Simulation summary

polar orthorhombic (Pca21) ZrO2 with Sn on 6.25% of the cation sites, stress-free, one quasi-random Zr30Sn2O64 cell, single domain, axis 1 the long one and 3 along the polarization as counted from fluorite / DFT-LDA (remark: not checked against measurements) / piezoelectric constant d33: -3.8 pm/V / piezoelectric constant d31: -2.0 pm/V / piezoelectric constant d32: -2.6 pm/V / piezoelectric constant d15: -2.7 pm/V / piezoelectric constant d24: 8.0 pm/V / piezoelectric constant d33,f of a clamped film (along c): -5.35 pm/V
cleavage of hydrogen from surface-bound HCN, with CN and H both staying adsorbed, on θ-CuAl2(001) terminated by aluminum / optB88-vdW//rev-vdW-DF2 (remark: not checked against measurements; the surface itself rearranges) / reaction energy (each species adsorbed separately): 0.53 eV
gas-phase reaction GeH3(vinyl) → GeH2 + C2H4 / transition-state theory on ωB97M(2)//PBE0-D3(BJ) (remark: not checked against measurements) / log10 of the high-pressure rate constant in s⁻¹ (200 °C): -13.7 / log10 of the high-pressure rate constant in s⁻¹ (300 °C): -8.9 / log10 of the high-pressure rate constant in s⁻¹ (400 °C): -5.6
rutile TiO2 supercell (8 formula units) with 1 Sn substituting for Ti, coherent (110) epilayer on MoO2, Cm symmetry, axes referred to the ideal rutile cell, a ≤ b, monodomain, constant-strain response at 0 K / r2SCAN+rVV10 with PBEsol's Born charges and ε∞ (remark: this method missed its lab check; the cell is polar, so this may be a frozen ferroelectric's response; undoped rutile TiO2 comes out much too soft) / lowest principal static permittivity: 28.1 / middle principal static permittivity: 67.2 / highest principal static permittivity: 73.6
GaN [P63mc], I2 stacking fault on (0001) / HSE06 on r2SCAN geometries / step in an electron's potential energy across the fault (going towards the cation face): -0.205 eV
low-density non-crystalline InGaZnO4 (mass density 5.24 g/cm³), hydroxyl's O at interstitial H (charge +1) / r2SCAN with half a core hole (remark: such values missed their lab check; a learned potential made the glass; some sites aren't minima in HSE06; some sites include a lasting rearrangement of the glass) / onset of the O K-edge absorption (where the cross-section reaches 0.25 Mb, with 1 eV broadening, calibrated to ZnO's measured peak, mean over 16 sites): 533.74 eV / onset of the O K-edge absorption (where the cross-section reaches 0.25 Mb, with 1 eV broadening, calibrated to ZnO's measured peak, lowest of 16 sites): 532.71 eV / onset of the O K-edge absorption (where the cross-section reaches 0.25 Mb, with 1 eV broadening, calibrated to ZnO's measured peak, highest of 16 sites): 534.46 eV / scatter (1σ) of the onset of the O K-edge absorption (over 16 sites): 0.50 eV / onset of the O K-edge absorption (where the cross-section reaches 0.25 Mb, with 1 eV broadening, calibrated to ZnO's measured peak, mean over the 3 sites where it's bonded to 1 Ga and 1 Zn): 534.22 eV / onset of the O K-edge absorption (where the cross-section reaches 0.25 Mb, with 1 eV broadening, calibrated to ZnO's measured peak, mean over the 3 sites where it's bonded to 2 In and 1 Zn): 533.40 eV
B-Ta2O5, La substituting for Ta (La_Ta) / HSE06 hybrid DFT (remark: less sure for a partly filled d or f shell; the carriers may be the host's own; a charge may not be stable; the host's gap is unsure) / transition level above valence band (+4/+2): 0.75 eV / transition level below conduction band (+4/+2): 4.01 eV
(In, Gd)-codoped w-AlN with In on 16.7% and Gd on 16.7% of cation sites, relaxed lattice parameters and positions (zero stress), one Al32In8Gd8N48 SQS, no configurational averaging / r2SCAN+rVV10 / longitudinal sound speed along c at open circuit: 7.62 km/s
Ru(0001), with a full layer of H in fcc hollows, C atom (in C4H9O; bonded to 3 H and C) of reacted butanal (turned into C4H9O (with H from the slab, on Ru)), coverage 0.99 per nm² / PBEsol ΔSCF on r2SCAN+rVV10 geometries (remark: its lab check passed, but had no case like this; other products may be lower; the hole is probably overscreened in this small cell) / core-level C 1s binding energy (from the Fermi level, calibrated to one measured line): 284.76 eV
Ru2Al3 [I4/mmm], W substituting for Al (W_Al), Al site, Wyckoff 4e / PBEsol + defect scattering theory (remark: not checked against measurements) / residual resistivity in the dilute limit (averaged over directions): 28.2 μΩ cm per at.%
low-density SiO2 glass, one N2 molecule, in the ring of 8 Si and 8 O forming one cell's limiting constriction, whose centre lies 2.76 Å from the nearest atom of the undistorted network, shortest contact 2.84 Å for N···O / PBE0-D3(BJ) on r2SCAN+rVV10 geometries (remark: not checked against measurements; the glass is a bond-switching model; one of the path's saddles is unconfirmed, so the barrier may be too low; the top is approximate, as no saddle converged) / barrier to permeation (highest point of the easiest path through the glass, relative to the free gas): -0.08 eV / barrier to diffusion (highest point of the easiest path through the glass, relative to the lowest site): 0.22 eV
ferroelectric Pca21-phase ZrO2 with uncompensated V_O (4.69% of O sites), stress-free conditions, Zr32O61 computational cell, concerted polarization reversal of the whole cell via the tetragonal state / r2SCAN+rVV10 (remark: this method missed its lab check; real films switch at far lower fields) / intrinsic coercive field from the path's steepest slope (forward): 11.2 MV/cm / intrinsic coercive field from the path's steepest slope (backward): 11.3 MV/cm
interstitial O in amorphous In-Ga-Zn oxide (In:Ga:Zn = 2:1:2), at a site where it rests at charge 0 as a peroxide ion, with O bonded to Zn at 1.95 Å, In at 2.14 Å, and O bonded to In at 2.17 Å, In at 2.34 Å / HSE06 hybrid DFT (remark: a learned potential made the glass; not checked against measurements, and a related check on crystals missed; a single hole may be bound too weakly; one site in one model) / transition level below conduction band (0/-1): 0.10 eV / transition level below conduction band (-1/-2): 1.04 eV / transition level above valence band (0/-1): 2.28 eV / transition level above valence band (-1/-2): 1.34 eV
product complex for the gas-phase ligand-exchange reaction MoO2Br2 + AlH(CH3)2 → MoH(O)2Br + Al(CH3)2Br, singlet state / PW6B95-D3(BJ)//ωB97X-D3(BJ) (remark: not checked against measurements) / enthalpy at 298 K relative to the separated reactants: -159.0 kJ/mol
diamond cubic Si, Ge interstitial defect (Ge_i), total magnetic moment 0 μB for q = 0 and 1 μB for q = -1 / HISS (remark: such barriers missed their lab check, and real ones can be far lower) / classical capture barrier from the configuration-coordinate curves (electron capture at charge 0): 0.00 eV / Marcus capture barrier (electron capture at charge 0): 0.00 eV
gaseous Al(N(CH3)2)Br2 / PBE0-D3(BJ) / Al-Br distance (centre to ligand): 2.24 Å / Al-N distance (centre to ligand): 1.754 Å / intrinsic atomic orbital charge on the central Al: 0.94 e / Bader charge on the central Al: 2.35 e